Simulation summary

Formula; System; Method; Remark; Standard Gibbs energy change at 25 °C [kJ/mol]
the aqueous conversion of [Zn(C2H2N3)(H2O)5]⁺ (octahedral, singlet, ligand bound by 1 ring N) to [Zn(C2H2N3)(H2O)4]⁺ (trigonal bipyramidal, singlet, ligand bound by 1 ring N); "balanced by liquid water; ligand, in any protonation state: 1,2,3-triazole"; r²SCAN-D4/SMD//B3LYP-D4 with no outer waters; not checked against measurements; 5.1
aqueous conversion of [Ni(C3H2O4)(OH)(H2O)3]⁻ (octahedral, triplet, ligand bound by 2 carboxyl O) to [Ni(C3H2O4)(OH)(H2O)4]⁻ (octahedral, triplet, ligand bound by 1 carboxyl O); "balanced by liquid water; ligand, in any protonation state: malonate"; ωB97M-V/SMD//B3LYP-D4 with 12 explicit outer waters and a learned potential's vibrations; "not checked against measurements; unsure by about 10 kJ/mol"; 0.0
the aqueous conversion of [Fe(C2H5O7P2)(OH)(H2O)3]⁻ (octahedral, sextet, ligand bound by 2 phosphoryl O, protonated at alcohol O and phosphoryl O) to [Fe(C2H5O7P2)(OH)(H2O)2]⁻ (trigonal bipyramidal, sextet, ligand bound by 2 phosphoryl O, protonated at alcohol O and phosphoryl O); "balanced by liquid water; ligand, in any protonation state: 1-hydroxyethane-1,1-diphosphonate"; PBE0-D3(BJ)/SMD//B3LYP-D4 with no outer waters; not checked against measurements; 3.6
aqueous conversion of [TaO(C2H4NO2)(OH)2(H2O)] (distorted octahedral, singlet, ligand bound by 1 amine N and 1 carboxyl O) to [Ta(C2H5NO2)(OH)5] (octahedral, singlet, ligand bound by 1 carboxyl O, protonated at amine N); "balanced by liquid water; ligand, in any protonation state: glycinate"; LC-ωPBE-D3(BJ)/SMD//B3LYP-D4 with no outer waters; not checked against measurements; 12.2
the aqueous conversion of [Ta(O2)3(H2O)2]⁻ (distorted dodecahedral, singlet, ligand bound by 6 O) to [Ta(H2O2)(O2)2(OH)2]⁻ (pentagonal bipyramidal, singlet, ligand bound by 4 O and 1 OH, protonated at O and coordinated O); "balanced by liquid water; ligand, in any protonation state: peroxide"; PBE0-D3(BJ)/SMD//B3LYP-D4 with no outer waters; not checked against measurements; 2.8
aqueous conversion of [Zn(C6H6O7)(H2O)3] (octahedral, singlet, ligand bound by 1 alcohol OH and 2 carboxyl O, protonated at carboxyl O and coordinated alcohol O) to [Zn(C6H6O7)(H2O)4] (octahedral, singlet, ligand bound by 1 alcohol OH and 1 carboxyl O, protonated at carboxyl O and coordinated alcohol O); "balanced by liquid water; ligand, in any protonation state: citrate"; r²SCAN-D4/SMD//B3LYP-D4 with no outer waters; not checked against measurements; 4.0
aqueous conversion of [Hg(CH3N5)(OH)(H2O)2]⁺ (distorted seesaw, singlet, ligand bound by 1 ring N, protonated at ring N) to [Hg(CH3N5)(OH)(H2O)]⁺ (T-shaped, singlet, ligand bound by 1 ring N, protonated at ring N); "balanced by liquid water; ligand, in any protonation state: 5-aminotetrazolate"; r²SCAN-D4/SMD//B3LYP-D4 with no outer waters; not checked against measurements; -4.3
the aqueous conversion of [Zn(C2H7NO)(H2O)4]²⁺ (octahedral, singlet, ligand bound by 1 alcohol OH and 1 amine N, protonated at coordinated alcohol O) to [Zn(C2H7NO)(H2O)3]²⁺ (trigonal bipyramidal, singlet, ligand bound by 1 alcohol OH and 1 amine N, protonated at coordinated alcohol O); "balanced by liquid water; ligand, in any protonation state: ethanolamine"; LC-ωPBE-D3(BJ)/SMD//B3LYP-D4 with no outer waters; not checked against measurements; 3.5